## GeSi2O6 (C2, #5)
DD-RSH-CAM with spin-orbit coupling results
calculated excess of the least direct gap over the band gap by DD-RSH-CAM: 0.18 eV

## NaCd2InTe4 (I-42m)
DD-RSH-CAM with spin-orbit coupling results
calculated excess of the least direct gap over the band gap by DD-RSH-CAM: 0.00 eV

## chalcopyrite zinc tin phosphide (I-42d, #122)
DD-RSH-CAM with spin-orbit coupling results
calculated excess of the least direct gap over the band gap by DD-RSH-CAM: 0.00 eV

## AgCd2InSe4 (I-42m, #121)
DD-RSH-CAM with spin-orbit coupling results
calculated excess of the least direct gap over the band gap by DD-RSH-CAM: 0.00 eV

## Mg3Nb2O8 (C2/m, #12)
DD-RSH-CAM with spin-orbit coupling results
calculated excess of the least direct gap over the band gap by DD-RSH-CAM: 0.18 eV

## La2Ga4O9 (Pbam, #55)
DD-RSH-CAM with spin-orbit coupling results
calculated excess of the least direct gap over the band gap by DD-RSH-CAM: 0.01 eV

## ScInS3 (Cmc21, #36)
DD-RSH-CAM with spin-orbit coupling results
calculated excess of the least direct gap over the band gap by DD-RSH-CAM: 0.07 eV

## Rb2InGe4As7 (Cm)
DD-RSH-CAM with spin-orbit coupling results
calculated excess of the least direct gap over the band gap by DD-RSH-CAM: 0.05 eV

## As4Se3 (tetraarsenic triselenide) (Pnma, #62)
DD-RSH-CAM with spin-orbit coupling results
calculated excess of the least direct gap over the band gap by DD-RSH-CAM: 0.00 eV

## BiMgO3 (R3, #146)
DD-RSH-CAM with spin-orbit coupling results
calculated excess of the least direct gap over the band gap by DD-RSH-CAM: 0.72 eV

## As2Se2S (C2/m, #12)
DD-RSH-CAM with spin-orbit coupling results
calculated excess of the least direct gap over the band gap by DD-RSH-CAM: 0.16 eV

## LiNbO3-type zinc metastannate
DD-RSH-CAM with spin-orbit coupling results
calculated excess of the least direct gap over the band gap by DD-RSH-CAM: 0.03 eV